{"compound": "GaFrS2", "space_group": "C2/c, monoclinic", "method": "PBEsol", "harmonic mean of the directional hole effective masses [m₀]": 2.324, "shear modulus (VRH average) [GPa]": 7.71, "Hill Young's modulus E_H [GPa]": 19.89, "Poisson's ratio ν_H in the Hill approximation": 0.291, "polycrystalline longitudinal elastic wave velocity v_l [km s⁻¹]": 2.347}
{"compound": "BiGaSSe3", "space_group": "P1, triclinic", "method": "LDA", "harmonic mean of the directional hole effective masses [m₀]": 0.484}
{"compound": "MgCd2HgS2Se2", "space_group": "Pm", "method": "r2SCAN", "remark": "doubtful", "harmonic mean of the directional hole effective masses [m₀]": 0.329}
{"compound": "Mg4CsP2As", "space_group": "P4/mmm, tetragonal", "method": "LAK", "harmonic mean of the directional hole effective masses [m₀]": 1.373}